First-principles data

| Crystal | Space group | System | Method | Remark | CBM effective mass [m_e] |
|---|---|---|---|---|---|
| Ra4TeSH4 | Cmmm, No. 65 | - | MS2 | - | 0.40 |
| ScInS3 | P2_1/m, No. 11 | two-dimensional structure, thickness of 2 layers | rVV10 | - | 0.60 |
| ordered In0.2Ga0.2Al0.6P | Imm2, No. 44 | - | r²SCAN+D4 | doubtful | 0.34 |
| Sn2Pb3STe4 | Imm2 | - | r²SCAN | doubtful | 0.35 |
| KRbSn2SO2 | C2/m, No. 12 | - | HSE06 | - | 0.18 |
| FrK2AgAu2Bi2 | C2/m, No. 12 | - | r²SCAN | - | 0.23 |
| HfTeSe4 | P2/m, No. 10 | two-dimensional structure, thickness of 4 layers | HSE06+D3(BJ) | - | 0.16 |
| Ba2SrMg3O6 | C2, No. 5 | - | LAK | - | 0.45 |
| LiNbOsSn | F-43m, No. 216 | - | HISS | - | 0.41 |
| CdI2-type HfS2 | - | - | r²SCAN+D3(BJ) | - | 0.61 |
| Hf2ZrS4Se2 | Cm, No. 8 | - | rVV10 | doubtful | 0.58 |
| TaGaOCl4 | C2, No. 5 | two-dimensional structure, thickness 1 layer | rVV10 | - | 0.71 |
| BaSr2La4O9 | R3, No. 146 | - | r²SCAN | - | 0.59 |
| Cu2MoSe4 | I-42m | - | optPBE-vdW | - | 1.20 |
| InBi3SSeTe4 | Cm, No. 8 | - | r²SCAN+D3(BJ) | - | 0.28 |
| K2Mg2CuAgSe4 | P-1, No. 2 | - | MGGAC | - | 0.64 |
| GaTaO4 | I41md | - | r²SCAN | - | 0.91 |
| PtS2Cl2 | C2/m, No. 12 | - | vdW-DF2 | - | 0.97 |
| PdSeO3 | C2/m, No. 12 | - | HSE06 | doubtful: differences from other cells or methods may come from unequal k-meshes, smearings or other settings | 1.17 |
| KNa2YBrCl5 | P1 | - | vdW-DF-C09 | doubtful | 4.55 |
| Ba2LaFeO6 | Fm-3m, No. 225 | - | r²SCAN | not the ground state | 1.16 |
| Ba2PbSc4O9 | R-3m, No. 166 | - | LDA | - | 0.53 |
| SrSn2O3 | Cmcm, No. 63 | - | AM05 | - | 0.15 |
| Sr4SnPbS6 | C2, No. 5 | - | LDA | doubtful | 0.45 |